Calculated properties

rev-vdW-DF2 run on bilayer of GaSe-type Ga2SSe (S-Ga-Ga-Se from the bottom) on PtSe2 midway between AbC AccA and AbC BaaB stacking, registry given bottom first, anions in caps, strained to a shared lattice constant a (remark: not checked against measurements; sensitive to the choice of valence shells) finished: energy relative to AbC AccA stacking = 16.07 meV per unit cell, interlayer spacing d (between the facing atomic planes) = 3.173 Å
r²SCAN+rVV10 run on bilayer of GaSe-type GaInSe2 (Se-Ga-In-Se from the bottom) on SnSe2 with its upper layer shifted 5/12 of the cell's long diagonal from AbC CbbC stacking, stacking letters from the bottom up, uppercase anions and lowercase cations, common strained lattice, AbC AccA at a shift of 1/3 (remark: not checked against measurements) finished: energy relative to AbC AccA stacking = 9.48 meV per unit cell, interlayer spacing d (between the facing atomic planes) = 3.265 Å, Δφ (electrostatic potential in vacuum, above minus below) = -205.0 mV
rev-vdW-DF2 run on bilayer of GaSe-type GaInS2 (S-Ga-In-S from the bottom) on PtSe2 midway between AbC AccA and AbC BaaB stacking, registry given bottom first, anions in caps, strained to a shared lattice constant a (remark: not checked against measurements; sensitive to the choice of valence shells) finished: energy relative to AbC AccA stacking = 18.45 meV per unit cell, interlayer spacing d (between the facing atomic planes) = 3.139 Å